Simulation summary

Compound; Space group; System; Functional; Result
Ba2La2Ag2SeS5; Cm; on the lattice of Sr2La2Ag2SeS5; DD-r2SCANH+SOC; computed minimum direct energy gap 2.271 eV
rhombohedral AlAs5In4; R3m, No. 160; -; OFR2; computed band gap 0.21 eV
orthorhombic MnNiO2; Cmmm, No. 65; cell parameters taken from MgNiO2; PBEsol+DMFT; "maximum dynamically screened moment of a d shell in the paramagnetic state 4.773 Bohr magnetons; max. instantaneous d moment 4.794 Bohr magnetons"
rhombohedral CdMg2Te5Zn2; R3m, No. 160; -; r²SCAN; "calculated density 4.833 g/cc; ⟨dNN⟩ 2.722 Å; a-axis lattice constant 4.475 Å; c-axis lattice parameter 55.26 Å; mean Te-site bond distance (CN = 4) 2.749 Å"